DFT results

Task: estimate the r2SCAN result for Sr2NiGa3Ge4 (P-4m2, no. 115).
Answer: principal EFG component V_zz at the Sr site -1.54 ×10²¹ V/m², η of the EFG at Sr 0.57, Sr NQCC (absolute value) 11.4 MHz, position of the highest-frequency peak in the strontium NQR spectrum 1.84 MHz, principal EFG component V_zz at the Ni site -1.58 ×10²¹ V/m² and η of the EFG at Ni 0.00